Computed values

Formula; Space group; Theory; Remark; Result; experiment
Na₈Cd₃S₇; Imm2; r2SCAN; -; "density 2.74 g cm⁻³; energy above the convex hull of competing phases 47 meV/atom; E_coh 2.90 eV per atom"; -
ordered Cs₀.₅K₀.₂₅Li₀.₂₅Br; I4̄2m; r2SCAN+rVV10; -; magnetization M 0.0 Bohr magnetons per atom; -
KCu₃Si₄O₁₂; C2/m; r2SCAN; the magnetic order is undecided; "maximum magnetic moment on an individual atom 0.83 Bohr magnetons; saturation magnetic polarisation Js 0.20 T; absolute spin polarisation at the Fermi level 100 %; magnetic energy difference ΔE = E_other − EFM (lowest-energy other order) 0.0 meV per magnetic atom"; -
Ta4WB5; Cmcm; PBE; -; cell volume per atom 11 A^3/atom; -
Na₂Gd₇C₄F₇; R3̄m; PBE; -; E_form -2.0 eV per atom; -
LuZnSi; I4₁md; r2SCAN; -; "density 8.02 g cm⁻³; energy above the convex hull of competing phases 25 meV/atom; E_coh 4.09 eV per atom; DOS(EF) 0.36 per eV per atom"; -
Zn₂TcO₄; P4₁22; r2SCAN; -; E_form -1.6 eV per atom; -
HfMn3Rh4; P4/mmm; r2SCAN; -; E_form -0.7 eV per atom; -
Mg₂ScRuO₆; P1̄; r2SCAN; -; E_form -2.5 eV per atom; -
NaMnVO₄; Cmcm; r2SCAN+U; -; smaller of the donor d-orbital contribution to the VBM and the acceptor d-orbital contribution to the CBM 52 %; -
CsReON₂; Pbcm; r2SCAN; -; cell volume per atom 21 A^3/atom; -
LiMg₂Rh₂Sb; Amm2; r2SCAN; -; cell volume per atom 16 A^3/atom; -
Ca₂ZrCl₈; P2₁/c; r2SCAN+rVV10; -; magnetization M 0.0 Bohr magnetons per atom; -
trigonal trimagnesium diarsenide; -; PBE; -; "density 3.42 g cm⁻³; E_coh 2.70 eV per atom"; Mg3As2 (phase not stated): density 3.148 g/cm³ (298 K)
cubic pyrochlore Ca₂Os₂O₇; -; r2SCAN; -; E_form -2.0 eV per atom; -
Os₂OCl₈; P1̄; r2SCAN+rVV10; -; energy above the convex hull of competing phases 12 meV/atom; -